DFT results

compound & symmetry & case & functional & remark & result \\
\hline
orthorhombic Hf0.5Zr0.5O2 between W(001) electrodes & - & O atom (bonded to 2 W at 2.05 to 2.18 Å and 2 Hf at 2.14 to 2.21 Å; 3.9 Å from the defect's centre; 1.6 Å into the orthorhombic Hf0.5Zr0.5O2 from the electrode's outer plane that the polarization points towards) at F on O's site (2.1 Å into the orthorhombic Hf0.5Zr0.5O2 from the electrode's outer plane that the polarization points towards) in a stack & r2SCAN ΔSCF & atoms' shifts narrowly missed their lab check; one small model of the interface & O 1s BE shift vs. the same atom without the defect 0.09 eV \\
amorphous In-Ga-Zn oxide (In:Ga:Zn = 2:1:3) & - & O atom (bonded to 1 In and 2 Zn; 2.72 Å from the defect) at an O vacancy (charge +2; the missing O was bonded to 2 Ga and 2 Zn; nearest metals Ga at 1.9 Å, Zn at 2.4 Å, Ga at 2.4 Å, Zn at 2.5 Å and Zn at 3.6 Å) & DFT (r2SCAN) & such values missed their lab check; a learned potential made the glass; includes a lasting rearrangement of the glass & ¹⁷O quadrupolar coupling constant C_Q 4.52 MHz; quadrupolar asymmetry parameter η_Q 0.43 \\
titanium disilicide (TiSi2) & P6222 & (0001) cleavage, C40 structure, cut between atomic planes 2.19 Å apart, with Ti and Si outermost on both sides & RPBE on rescaled r2SCAN geometries & not checked against measurements & ideal work of separation to form two surfaces relaxed with (1×1) periodicity 3.27 J m-2; rigid W_sep (both faces together, unrelaxed) 3.33 J m-2; σ_max of the rigid traction–separation curve (estimated at the r²SCAN peak position) 28.9 GPa \\
one N atom on free-standing monolayer h-BN with a single B vacancy whose 3 rim atoms are replaced by O & - & - & HSE06-D3(BJ) on r2SCAN+rVV10 geometries & r2SCAN+rVV10 missed the one such barrier measured; the highest hop lies on one face, not in the crossing; the atom probably desorbs more easily than it passes; the top is a crossing of two spin states, not a saddle; changing places with one of the sheet's atoms may be far easier; a lower state that displaces an atom of the sheet isn't counted; partly strain, at r2SCAN+rVV10's lattice constant & activation energy for passage through the sheet from the lowest-energy site 1.44 eV \\
germanium (Ge) & - & C_{Ge}–P_{Ge} pair, net spin 1 μB at charge 0 and 0 μB at charge -1 & r2SCAN + one-dimensional multiphonon theory with HSE06 coupling & the pair isn't bound at some charges; from an extrapolated curve; other routes probably dominate; such values missed their lab check badly, and real capture can be far faster & σ_p (direct multiphonon, 300 K, q = -1) 4.2e-16 cm² \\
θ-phase CuAl2(101) slab with Al/Cu-terminated face carrying an adlayer of Cl atoms & - & 1.41 nm² cell & r2SCAN+rVV10//rev-vdW-DF2 & not checked against measurements; the surface itself rearranges; at best metastable in rev-vdW-DF2; lies above a mixture of thinner and denser layers in rev-vdW-DF2; may be far too high, as forms that rebuild the surface were set aside & adlayer formation energy per adsorbate at 10.7/nm², with gas-phase Cl2 as the reference state -2.18 eV \\
NiSi2 & Fm-3m & Cu migration by the vacancy mechanism, on Ni's site, paired with a vacancy of Ni, rich limits set by the pure elements or spontaneous vacancies, ignoring other compounds & optB86b-vdW on r2SCAN geometries & the same calculation in r2SCAN missed its lab check; an upper bound; diffusion in real samples may be far faster & activation energy of diffusion with equilibrium vacancies, Ni-rich 5.02 eV; activation energy of diffusion with equilibrium vacancies, Si-rich 4.04 eV \\
O interstitial near the m-HfO2(001)/a-SiO2 interface & - & 6.3 Å into the monoclinic HfO2 from interface 1, bonded to 3 Hf + 1 O at charge +2, bonded to 3 Hf at charge -2 & DFT (r2SCAN) & one site in one model; the same calculation in HSE06 missed its lab check & effective correlation energy U for defect charge q = +1 -0.26 eV; effective correlation energy U for defect charge q = 0 1.11 eV \\
first saddle point on the aqueous pathway for Si-Si bond cleavage in SiH(SiH3)2-SiH3 (Si cluster model) by OH⁻ & - & 6 further explicit waters, etchant at 1 mol/L, associative path; at this point: Si-O forms & ωB97M-V/SMD//B3LYP-D4 & - & Si-Si WBO (bond to leaving group) 0.88; partial charge on the central Si from IAO population analysis 0.19 e; IAO-derived partial atomic charge on the Si being displaced 0.25 e; Si-O Wiberg bond order (forming bond) 0.18 \\
B-Nb2O5 & C2/c & interstitial W & DD-RSH-CAM & a lower state may be missing; an unsure finite-size correction; the guest may have taken a host atom's site; this method missed its lab check on levels & full width at half maximum of the emission band at 300 K for hole capture at charge +5 0.83 eV \\
excess fluorine atom in a-Ti42Si8N50 & - & mean over cells, no tunneling & RPBE + harmonic transition-state theory on rescaled r2SCAN geometries and vibrations & not checked against measurements; a most stable site has a host atom moved to another place, and a lower one may have been missed; mostly host atoms move at a saddle, so the prefactor is poor; for H in metallic glasses such barriers are mostly above the measured ones; a learned potential made the glass; may be off by several orders of magnitude & log₁₀(D/m² s⁻¹) at 25 °C -52.3; log₁₀(D/m² s⁻¹) at 100 °C -43.2; log₁₀(D/m² s⁻¹) at 400 °C -27.0 \\
pre-reaction complex of the gas-phase ligand exchange GaH(CH3)2 + AlH3 → GaH2(CH3) + AlH2(CH3) & - & singlet & ωB97X-D3(BJ) & - & entropy with respect to the infinitely separated reactants (298 K, 1 bar) -155.7 J/(mol K); additional inter-reactant Ga–Al bond distance 2.59 angstrom; Mayer bond order of the additional Ga–Al bond between the two reactants 0.33; additional inter-reactant H–Al bond distance 1.73 angstrom; Mayer bond order of the additional H–Al bond between the two reactants 0.52; q_Hirshfeld (first reactant fragment) 0.06 e \\
the reaction SiH3Cl* → SiH2Cl* + H* on Ni/Si-terminated NiSi(111) precovered with 6.9 Cl per nm² & - & 1.16 nm² cell & rev-vdW-DF2 & this method missed its lab check on clean surfaces' barriers; the clean surface's value is doubtful; it binds differently on the clean surface & transition-state energy relative to that on the clean surface, both referenced to the gas phase 0.44 eV \\
amorphous In-Ga mixed oxide with a molar In-to-Ga ratio of 3:1 & - & O atom (bonded to 2 In and 1 Ga; 3.63 Å from the defect) at an O vacancy holding two H (charge +2; as one H on metal and a hydroxyl; the missing O was bonded to 3 In and 1 Ga; nearest metals Ga at 2.0 Å, In at 2.1 Å, In at 2.2 Å, In at 2.4 Å and In at 3.6 Å) & DFT (r2SCAN) & such values missed their lab check; a learned potential made the glass & ¹⁷O quadrupolar coupling constant C_Q 5.86 MHz; quadrupolar asymmetry parameter η_Q 0.33 \\
hydroxylated monoclinic HfO2(-111), with 2.3 terminal OH and 2.3 bridging OH per nm² & - & reaction O-SiH2(NHtBu)* + H2O → O-SiH2(OH)* + tBuNH2 (co-reactant's ligand exchange; following O-H* + SiH2(NHtBu)2 → O-SiH2(NHtBu)* + tBuNH2; the grafted Si is bonded to two O of the surface), 1.31 nm² cell & RPBE//r2SCAN+rVV10 & not checked against measurements; other bonds change too & energy of reaction between isolated reactants and isolated products -1.17 eV; product-complex energy relative to the separated reactants (products adsorbed, not yet desorbed) -0.72 eV; energy cost of desorbing the gaseous product from the surface -0.45 eV \\
the aqueous cleavage of the Ti-N bond of TiF3-NH2 (a cluster model of the oxidised surface of a nitride of Ti) by HO2⁻ (keeping its O-O bond) & - & 3 further explicit waters, etchant at 1 mol/L, a path on which the metal first binds the new group & ωB97M-V/C-PCM//B3LYP-D4 & this method missed its lab check; the metal has fewer neighbors than in many solids, so may react far more easily than its film; the metal may hold too few waters; ωB97M-V's barriers on metals are below measured ones & largest free energy barrier at 25 °C measured from the reactants or any preceding minimum 32.0 kJ mol⁻¹; common logarithm of the transition-state theory (TST) rate per bond per second in 1 molar etchant at 25 °C 7.2 \\